Simulation summary

NaTbSe2(11-20) slab (space group R-3m), t_film = 8.2 Å by PBEsol => magnetic moment 1.50 μB/atom
TiMo2NbC4(010) slab (space group C2/m), t_film = 7.7 Å by vdW-DF3-opt2 => work function 4.36 eV
Ba2ZrSnO6 (space group Fm-3m), neutral point defect Zr(Sn), cell size N_atoms = 40 by r2SCAN => mean outward shift of the defect site's first shell of neighbours 0.015 Å, largest shift of a host atom 0.015 Å
Cu2AlBSe4 (space group I-4) by HSE06 => volume 19.4 Å³/atom
Pd2AuZn3 (space group P4/mmm), neutral point defect Zn(Pd), cell size N_atoms = 24 by r2SCAN+SOC => density of states within about 0.4 eV of the Fermi level 0.319 states/eV per atom
Sr2Ni2Sn2N(010) slab (space group C2/m), t_film = 6.2 Å by HSE06 => work function 3.49 eV
La3RhSe2 (space group I4/mmm), (001) surface, 8.9 Å film by r2SCAN => work function 2.72 eV
Ge3SSeTe (space group Cm), (010) surface, 4.0 Å film by HSE06 => ionization potential 5.26 eV
Ti2V3Ir (space group R-3m) by PBEsol => bulk modulus 201 GPa
ThTa2O7 (space group C2/m) by HSE06 => computed widest gap near the Fermi level 4.272 eV, computed gap between filled and empty levels 4.272 eV
YVOSe2 (space group C2/m), neutral Y vacancy, 30-atom cell by PBEsol => density of states within about 0.4 eV of the Fermi level 0.531 states/eV per atom, spin polarisation near the Fermi level 86.21 %, net spin moment of the cell 9.144 μB, largest spin moment on one atom 1.593 μB
ordered Cd0.75Zn0.25Se (space group Amm2), neutral point defect V(Se) (next to 2 Cd and 2 Zn), 32-atom cell, chemical potentials of the pure elements by optB86b-vdW (remark: doubtful: it includes the strain energy of another functional's geometry) => formation energy 2.76 eV
Pb3SSeTe(100) slab (space group C2/m), t_film = 13.0 Å by r2SCAN+rVV10 => electron affinity 3.68 eV
ZrNbCN (space group P3m1), point defect Hf(Zr) (site 3 of 3), 1 out of 12 by r2SCAN => substitution energy -0.03 eV
RbLi2F3(100) slab (space group Immm), t_film = 3.8 Å by HISS => ionization potential 9.20 eV
Ta2VSi2 (space group P4/mbm), point defect Cr(V), 1 out of 6 by revTPSS (remark: doubtful: it includes the strain energy of another functional's geometry) => substitution energy 0.70 eV